Calculated properties

In<sub>3</sub>Au<sub>5</sub>Rb<sub>2</sub> (space group C2/m, No. 12), (112) face / r2SCAN meta-GGA / work function 3.34 eV
Mn2Co3Si (space group P63/mmc), (0001) surface / r2SCAN meta-GGA / surface energy 2.12 J/m²
tiemannite (mercury(II) selenide), start: r²SCAN / G0W0's levels and their symmetry (from r2SCAN, with HSE06's spin-orbit coupling) / margin of the class by G0W0 0.33 eV / inversion energy by G0W0 (negative if inverted) -0.52 eV
MnK<sub>2</sub>Ge<sub>3</sub>O<sub>8</sub> (space group R3m, No. 160) / HSE06 hybrid DFT / calculated least direct gap 1.86 eV / density 4.09 g/cm³ / energy above competing phases 119 meV/atom
liberite (lithium beryllium silicate) / HSE06 hybrid DFT / calculated least direct gap 8.39 eV
In8As7P (space group F-43m) / HSE06 hybrid DFT / density 5.44 g/cm³ / energy above competing phases 3 meV/atom
CuHgTe2 (space group I-42d) / r2SCAN+rVV10 / relative energy of the α-NaFeO2-type form 75 meV per atom
In<sub>2</sub>Co<sub>3</sub>O<sub>8</sub> (space group C2/m, No. 12), double counting: following, bands: r2scan, kelvin: 600 / r2SCAN+DMFT at 600 K, paramagnetic / paramagnet's gap by DMFT 0.0 eV / paramagnet's largest lasting local moment along one axis by DMFT 0.41 μB / largest instantaneous local moment along one axis by DMFT 1.228 μB
scheelite-type terbium chromate(V) / r2SCAN+U / bulk modulus 160 GPa
Be<sub>2</sub>TeSe (space group P-4m2, No. 115) / GW (G0W0 from HSE06) / calculated band gap 3.38 eV
wurtzite lithium bromide (space group P6<sub>3</sub>mc, No. 186) / diffusion Monte Carlo on cohesion (with LDA's fixed nodes, against r2SCAN) / correction by diffusion Monte Carlo to the cohesive energy 0.11 eV per atom
Cu<sub>6</sub>SrAs<sub>4</sub> (space group P-6m2, No. 187), (20-21) face / r2SCAN meta-GGA / surface energy 0.52 J/m²
Al<sub>2</sub>ScCON (space group R3m, No. 160) / AFQMC on the volume (against r2SCAN) / correction by AFQMC to the volume 0.4 %
Nb<sub>2</sub>Ba<sub>4</sub>O<sub>9</sub> (space group P321, No. 150) / r2SCAN meta-GGA / volume 17.3 Å³ per atom
CrNbGe (space group P-62m, No. 189) / r2SCAN meta-GGA / energy of formation -0.30 eV per atom
Th2N2Te (space group I4/mmm) / r2SCAN meta-GGA / density 9.26 g/cm³ / energy above competing phases -365 meV/atom / cohesive energy 6.81 eV/atom [experiment: density 9.44 g/cm³ ((Na0.25Bi0.75)2O2Cl type, X-ray density)]
SrCaF4 (space group Cmc21) / r2SCAN meta-GGA / energy of formation -4.12 eV per atom
VH2 (space group I4/mmm) / r2SCAN meta-GGA / largest atomic moment 1.32 μB / magnetisation 0.00 T / size of the spin polarisation at Fermi level 0.00 % / lead of parallel spins over the best other order -143 meV per magnetic atom
In<sub>2</sub>TeS<sub>2</sub> (space group Cc, No. 9), light: lamp, lifetime: 1, gap: HSE06, bands: semilocal / HSE06, with r2SCAN's spin-orbit correction / calculated band gap in the cell 0.98 eV
Ru<sub>2</sub>Ba<sub>2</sub>O<sub>7</sub> (space group Ima2, No. 46) / r2SCAN meta-GGA / largest atomic moment 1.40 μB / magnetisation 0.00 T / lead of parallel spins over the best other order -96 meV per magnetic atom
Y<sub>2</sub>SiTe (space group R-3m, No. 166) / r2SCAN+rVV10 / net moment 0.00 μB per atom
CaWO4 (space group I41/a), (001) surface / r2SCAN meta-GGA / ionization potential 7.87 eV
Fe4Ni (space group I4/m) / r2SCAN meta-GGA / shear modulus 75 GPa / Young's modulus 198 GPa
spinel MgY<sub>2</sub>S<sub>4</sub> / r2SCAN meta-GGA / volume 24.7 Å³ per atom